Crystal	Space group	Case	Functional	Change in cell volume [%]
Ag$_4$AsF	R$\bar{3}$m	under 10 GPa	PBEsol	-8.017
InB5N6	P-62m	at 6 GPa	r²SCAN+D3(BJ)	-10.45
ruthenium cobalt silicide (RuCo$_3$Si$_8$)	R$\bar{3}$m	under 6 GPa	r2SCAN	-2.836
Pb3P2As4Cl4	P3m1	at 6 GPa	rev-vdW-DF2	-15.69